DFT results

We ran r²SCAN on F on O's site next to a vacancy of Ga in beta-Ga2O3 (space group C2/m) (charge -2, on the Ga site with 4 O at 1.84 to 1.87 Å, the Ga site with 4 O at 1.84 to 1.87 Å, the Ga site with 4 O at 1.84 to 1.87 Å and the O site with 3 Ga at 1.84 to 1.94 Å) and found that its Bader atomic charge at a single Ga site (distance to defect centre: 0.9 Å) is 2.00 e, its avg. Bader charge (3 O sites, 1.6 Å from defect center) is -1.32 e, its Bader atomic charge at a single Ga site (distance to defect centre: 2.5 Å) is 1.96 e, its Bader atomic charge at a single O site (distance to defect centre: 2.5 Å) is -1.29 e, its avg. Bader charge (2 O sites, 2.6 Å from defect center) is -1.30 e and its Bader atomic charge at a single O site (distance to defect centre: 2.7 Å) is -1.32 e.